DFT results

Compound  Symmetry  Method  Remark  Result  experiment
TiHf$_5$N$_6$  C2/m, #12  DFT (r2SCAN)  -  elongation of the equilibrium crystal habit 1; flatness of the equilibrium crystal habit 1; weighted surface energy of the Wulff shape 1.639 J/m2; energy of formation for a particle 5 nanometres in size -1.742 eV/atom; Wulff crystal sphericity 0.81  -
Sc$_5$AsS$_4$  Immm, #71  r²SCAN+rVV10  -  elongation of the equilibrium crystal habit 1.01; flatness of the equilibrium crystal habit 1; weighted surface energy of the Wulff shape 0.826 J/m2; energy of formation for a particle 5 nanometres in size -1.911 eV/atom; Wulff crystal sphericity 0.81  -
Y$_2$SiTe  R$\bar{3}$m, #166  DFT (r2SCAN)  -  elongation of the equilibrium crystal habit 1; flatness of the equilibrium crystal habit 1; relative area of the most exposed facet family in the Wulff construction 96 %; weighted surface energy of the Wulff shape 0.688 J/m2; energy of formation for a particle 5 nanometres in size -1.125 eV/atom; Wulff crystal sphericity 0.82  -
chalcopyrite copper indium disulfide  -  r²SCAN+rVV10  -  elongation of the equilibrium crystal habit 1.19; flatness of the equilibrium crystal habit 1; relative area of the most exposed facet family in the Wulff construction 39 %; weighted surface energy of the Wulff shape 0.69 J/m2; energy of formation for a particle 5 nanometres in size -0.517 eV/atom; Wulff crystal sphericity 0.93  -
In$_3$Zr$_2$Sc$_3$  Immm, #71  DFT (r2SCAN)  -  elongation of the equilibrium crystal habit 1.1; flatness of the equilibrium crystal habit 1.22; weighted surface energy of the Wulff shape 1.25 J/m2; energy of formation for a particle 5 nanometres in size -0.201 eV/atom; Wulff crystal sphericity 0.92  -
ordered Hf$_{0.5}$Ti$_{0.5}$N  P4/mmm, #123  DFT (r2SCAN)  -  elongation of the equilibrium crystal habit 1.05; flatness of the equilibrium crystal habit 1; relative area of the most exposed facet family in the Wulff construction 67 %; weighted surface energy of the Wulff shape 1.58 J/m2; energy of formation for a particle 5 nanometres in size -1.728 eV/atom; Wulff crystal sphericity 0.81  -
layered perovskite Sr2MoO4  I4/mmm  r²SCAN+rVV10  -  elongation of the equilibrium crystal habit 1; flatness of the equilibrium crystal habit 1.16; relative area of the most exposed facet family in the Wulff construction 33 %; weighted surface energy of the Wulff shape 1.256 J/m2; energy of formation for a particle 5 nanometres in size -2.662 eV/atom; Wulff crystal sphericity 0.91  -
AlIn$_2$Zr$_3$  P4/mmm, #123  r²SCAN+rVV10  -  elongation of the equilibrium crystal habit 1.17; flatness of the equilibrium crystal habit 1; weighted surface energy of the Wulff shape 1.68 J/m2; energy of formation for a particle 5 nanometres in size -0.185 eV/atom; Wulff crystal sphericity 0.94  -
Cu$_7$Rh  Fm$\bar{3}$m, #225  DFT (r2SCAN)  -  elongation of the equilibrium crystal habit 1; flatness of the equilibrium crystal habit 1; weighted surface energy of the Wulff shape 1.72 J/m2; energy of formation for a particle 5 nanometres in size 0.165 eV/atom; Wulff crystal sphericity 0.94; area fraction of {100} facets in the Wulff shape 22 %  -
ZnTe (zinc telluride)  F$\bar{4}$3m, #216  r²SCAN+rVV10  -  elongation of the equilibrium crystal habit 1; flatness of the equilibrium crystal habit 1; relative area of the most exposed facet family in the Wulff construction 98 %; weighted surface energy of the Wulff shape 0.447 J/m2; energy of formation for a particle 5 nanometres in size -0.431 eV/atom; Wulff crystal sphericity 0.91  surface energy = 0.56 J/m² ((110) face, fracture energy, fracture experiments)
SnGe3  P-4m2  r²SCAN+rVV10  -  elongation of the equilibrium crystal habit 1; flatness of the equilibrium crystal habit 1.09; relative area of the most exposed facet family in the Wulff construction 30 %; weighted surface energy of the Wulff shape 1.01 J/m2; energy of formation for a particle 5 nanometres in size 0.247 eV/atom; Wulff crystal sphericity 0.97  -
CrB-type niobium monoboride  Cmcm, #63  DFT (r2SCAN)  -  elongation of the equilibrium crystal habit 1.02; flatness of the equilibrium crystal habit 1.06; relative area of the most exposed facet family in the Wulff construction 38.7 %; weighted surface energy of the Wulff shape 3.31 J/m2; energy of formation for a particle 5 nanometres in size -0.552 eV/atom; Wulff crystal sphericity 0.95  -
Zr$_2$CN  R$\bar{3}$m, #166  DFT (r2SCAN)  -  elongation of the equilibrium crystal habit 1; flatness of the equilibrium crystal habit 1; relative area of the most exposed facet family in the Wulff construction 100 %; weighted surface energy of the Wulff shape 1.597 J/m2; energy of formation for a particle 5 nanometres in size -1.339 eV/atom; Wulff crystal sphericity 0.81  -
In$_3$CuSb$_2$Te$_2$  P$\bar{4}$m2, #115  r²SCAN+rVV10  -  elongation of the equilibrium crystal habit 1; flatness of the equilibrium crystal habit 1.43; relative area of the most exposed facet family in the Wulff construction 40 %; weighted surface energy of the Wulff shape 0.493 J/m2; energy of formation for a particle 5 nanometres in size -0.128 eV/atom; Wulff crystal sphericity 0.92  -
InPt$_2$Sr$_2$  C2/c, #15  r²SCAN+rVV10  -  elongation of the equilibrium crystal habit 1.03; flatness of the equilibrium crystal habit 1.01; relative area of the most exposed facet family in the Wulff construction 16 %; weighted surface energy of the Wulff shape 1.00 J/m2; energy of formation for a particle 5 nanometres in size -0.702 eV/atom; Wulff crystal sphericity 0.96  -
W$_3$Sc$_2$Ge$_4$  Pnma, #62  DFT (r2SCAN)  -  elongation of the equilibrium crystal habit 1; flatness of the equilibrium crystal habit 1.033; relative area of the most exposed facet family in the Wulff construction 21 %; weighted surface energy of the Wulff shape 1.65 J/m2; energy of formation for a particle 5 nanometres in size -0.166 eV/atom; Wulff crystal sphericity 0.96  -
CaSb$_2$H$_2$F$_{14}$  P2$_1$/c, #14  DFT (r2SCAN)  with most of the surface rearranged  elongation of the equilibrium crystal habit 1.57; flatness of the equilibrium crystal habit 1.03; weighted surface energy of the Wulff shape 0.18 J/m2; energy of formation for a particle 5 nanometres in size -2.595 eV/atom; Wulff crystal sphericity 0.86  -
K2BaBi3O9  P-3m1  DFT (r2SCAN)  with most of the surface rearranged  elongation of the equilibrium crystal habit 1; flatness of the equilibrium crystal habit 1.04; relative area of the most exposed facet family in the Wulff construction 70 %; weighted surface energy of the Wulff shape 0.80 J/m2; energy of formation for a particle 5 nanometres in size -1.429 eV/atom; Wulff crystal sphericity 0.88  -
Al$_3$Hf$_5$  P6$_3$/mcm, #193  r²SCAN+rVV10  -  elongation of the equilibrium crystal habit 1; flatness of the equilibrium crystal habit 1.077; relative area of the most exposed facet family in the Wulff construction 37 %; weighted surface energy of the Wulff shape 2.18 J/m2; energy of formation for a particle 5 nanometres in size -0.002 eV/atom; Wulff crystal sphericity 0.98  -
Ga$_9$Pt$_2$Y$_3$  Immm, #71  r²SCAN+rVV10  -  elongation of the equilibrium crystal habit 1.04; flatness of the equilibrium crystal habit 1.06; relative area of the most exposed facet family in the Wulff construction 23 %; weighted surface energy of the Wulff shape 1.397 J/m2; energy of formation for a particle 5 nanometres in size -0.577 eV/atom; Wulff crystal sphericity 0.96  -
Cr$_5$O$_{12}$  Pbcn, #60  r²SCAN+U  -  elongation of the equilibrium crystal habit 1.27; flatness of the equilibrium crystal habit 1.04; relative area of the most exposed facet family in the Wulff construction 23 %; weighted surface energy of the Wulff shape 0.76 J/m2; energy of formation for a particle 5 nanometres in size -1.753 eV/atom; Wulff crystal sphericity 0.93  -
ZrSrGeO$_5$  C2/c, #15  r²SCAN+rVV10  -  elongation of the equilibrium crystal habit 1.05; flatness of the equilibrium crystal habit 1.55; relative area of the most exposed facet family in the Wulff construction 31 %; weighted surface energy of the Wulff shape 1.28 J/m2; energy of formation for a particle 5 nanometres in size -2.887 eV/atom; Wulff crystal sphericity 0.91  -
BiInSr  Pnma, #62  r²SCAN+rVV10  -  elongation of the equilibrium crystal habit 1; flatness of the equilibrium crystal habit 1.118; relative area of the most exposed facet family in the Wulff construction 39 %; weighted surface energy of the Wulff shape 0.57 J/m2; energy of formation for a particle 5 nanometres in size -0.558 eV/atom; Wulff crystal sphericity 0.93  -
In6Se7  P21/m  r²SCAN+rVV10  -  elongation of the equilibrium crystal habit 1.06; flatness of the equilibrium crystal habit 1.289; relative area of the most exposed facet family in the Wulff construction 26 %; weighted surface energy of the Wulff shape 0.42 J/m2; energy of formation for a particle 5 nanometres in size -0.555 eV/atom; Wulff crystal sphericity 0.91  -